Computed values

Q: What does HSE06 on r2SCAN geometries give for an O atom (bonded to 1 In, 1 Ga and 1 Zn; 2.72 Å from the defect) at interstitial H (charge +1; as a hydroxyl; nearest metals Zn at 2.5 Å, In at 2.8 Å, In at 2.8 Å, Ga at 3.0 Å and In at 3.1 Å) in amorphous InGaZnO4 quenched at 270 K/ps (remark: such values missed their lab check; a learned potential made the glass)?
A: The ¹⁷O C_Q is 5.04 MHz.